First-principles data

CoAgS2 in C2/m by SCAN => calculated energy band gap 0.70 eV
Ga3P2As in Imm2 by rVV10 => calculated energy band gap 1.18 eV
GaSc3N4 in C2/m by WC => calculated energy band gap 0.52 eV
CoMnBaP2 in I-4m2 by r²SCAN+rVV10 (remark: doubtful: the cells may be in different spin or electronic states, so their differences needn't come from the stated change) => volume per atom 17.7 Å^3/atom
InAlN2 in I-42d, -1.5% uniaxial strain along [001] by r2SCAN => average transverse strain 0.554 %
Zn2Hg2CdS5 in R3m by AM05 => orientationally averaged effective hole mass (harmonic average) 0.209 m0
Al3P2Sb in I-4m2, -2% biaxial strain parallel to (001) by HSE06 => calculated Eg^dir 1.859 eV
In2Mg6La in P4/mmm by PBEsol => near-Fermi-level density of states (DOS, window half-width ≈ 0.2 eV) 0.426 states/eV per atom
CdIn2F4 in I4/mmm by HISS => calculated energy band gap 1.90 eV
Zn2MgAs2 in P-3m1 by GW (G₀W₀@HSE06) => calculated energy band gap 0.81 eV
Pt2HfS3Se3 in Cm by HSE06+D3(BJ) => volume per atom 20.1 Å^3/atom
HfCs2Cl4Br2 in C2/m, +1% biaxial strain parallel to (100) by AM05 => calculated energy band gap 3.68 eV
AlRu3Ti4 in P4/mmm by r2SCAN => basal-plane resistivity due to electron-phonon scattering at 300 K 54.23 micro-ohm cm, phonon contribution to the c-axis resistivity at 300 K 82.39 micro-ohm cm, λep 0.435, conduction-electron mean free path at 300 K 5.425 nm
Ga2SbAs in R3m, (2+2) SL by r2SCAN => density 5.413 g/cm³, average nearest-neighbor distance 2.518 Å, lattice constant a 4.178 Å, unit-cell edge length c 40.93 Å, average bond length from As to its 4 closest atoms 2.511 Å, average bond length from Sb to its 4 closest atoms 2.608 Å
Ir3WO8 in Immm by PBEsol => VRH Poisson's ratio 0.363, longitudinal wave velocity of the polycrystalline aggregate 5.946 km s⁻¹, polycrystalline transverse sound velocity 2.759 km s⁻¹, Debye temperature (elastic) 419.2 K
Mg3Rh3In in R-3m by PET-OMat-S (machine-learned potential) => C44 50.33 GPa, VRH Poisson's ratio 0.271, longitudinal wave velocity of the polycrystalline aggregate 5.099 km s⁻¹, polycrystalline transverse sound velocity 2.857 km s⁻¹, Debye temperature (elastic) 363.8 K